DFT results

LDA run on hexagonal HgMg5O6 [P-6m2, No. 187] finished: formation energy = -2.65 eV/atom
AM05 run on AlPt2Si2 [C2/m] finished: formation energy = -0.60 eV/atom
PBEsol run on monoclinic RuMgO4 [P2/c, No. 13] finished: formation energy = -1.50 eV/atom
MACE-MPA-0+D3(BJ) (machine-learned potential) run on orthorhombic Cs2SICl3Br2 [Fmm2, No. 42] finished: formation energy = -1.20 eV/atom
r²SCAN+D3(BJ)-ATM run on rhombohedral Al6Cu2Nb3Ti [R3m, No. 160] finished: formation energy = -0.47 eV/atom
vdW-DF-cx run on cubic CuBC4N4 [P-43m, No. 215] (remark: doubtful: it includes the strain energy of another functional's geometry) finished: formation energy = 0.33 eV/atom
SCAN run on rhombohedral SrBaF2 [R-3m, No. 166] finished: formation energy = -3.12 eV/atom
PBEsol run on tetragonal Zn2RuSc2 [I4/mmm, No. 139] finished: formation energy = -0.42 eV/atom